Simulation summary

Task: estimate the r2SCAN+rVV10 result for Rb$_3$Bi$_3$ZrS$_8$ (space group #166).
Answer: electrons per atom (filled shells, S 3p) 4.8 and band centre from the valence band top (filled shells, S 3p) -1.93 eV

Q: What does DFT-r2SCAN give for Y$_3$Ir$_2$Ge$_2$ (space group #57)?
A: The electrons per atom (filled shells, Ge 4p) is 3.1 and the band centre from the Fermi level (filled shells, Ge 4p) is -3.29 eV.

Task: estimate the DFT-r2SCAN result for YbCrPoO$_6$ (space group #163).
Answer: electrons per atom (filled shells, Po 6p) 1.4, band centre from the valence band top (filled shells, Po 6p) -5.87 eV, electrons per atom (filled shells, O 2p) 4.9 and band centre from the valence band top (filled shells, O 2p) -3.41 eV

Q: What does DFT-r2SCAN give for ZnTiO$_3$ (zinc metatitanate) (space group #36)?
A: The electrons per atom (filled shells, Zn 3d) is 9.9, the band centre from the valence band top (filled shells, Zn 3d) is -4.56 eV, the electrons per atom (filled shells, Ti 3d) is 1.9, the band centre from the valence band top (filled shells, Ti 3d) is -3.36 eV, the electrons per atom (filled shells, O 2p) is 5.1 and the band centre from the valence band top (filled shells, O 2p) is -2.70 eV.

Q: What does r2SCAN+rVV10 give for RbMgZnCl$_5$ (space group #15)?
A: The electrons per atom (filled shells, Rb 4p) is 6.0, the band centre from the valence band top (filled shells, Rb 4p) is -8.08 eV, the electrons per atom (filled shells, Zn 3d) is 10, the band centre from the valence band top (filled shells, Zn 3d) is -4.80 eV, the electrons per atom (filled shells, Cl 3p) is 5.7 and the band centre from the valence band top (filled shells, Cl 3p) is -1.23 eV.

Q: What does r2SCAN+U give for Rb2KUO4 (space group C2/m)?
A: The electrons per atom (filled shells, U 5f) is 2.6, the band centre from the valence band top (filled shells, U 5f) is -1.47 eV, the electrons per atom (filled shells, O 2p) is 4.9 and the band centre from the valence band top (filled shells, O 2p) is -2.70 eV.

Q: What does DFT-r2SCAN give for CaP$_3$ (calcium triphosphide) (space group #2)?
A: The electrons per atom (filled shells, P 3p) is 3.7 and the band centre from the Fermi level (filled shells, P 3p) is -4.09 eV.

Task: estimate the r2SCAN+U result for LiIn$_2$CrCl$_6$ (space group #225).
Answer: electrons per atom (filled shells, In 5s) 2.0, band centre from the valence band top (filled shells, In 5s) -1.62 eV, electrons per atom (filled shells, In 5p) 0.7, electrons per atom (filled shells, Cr 3d) 4.4, band centre from the valence band top (filled shells, Cr 3d) -2.89 eV and electrons per atom (filled shells, Cl 3p) 5.5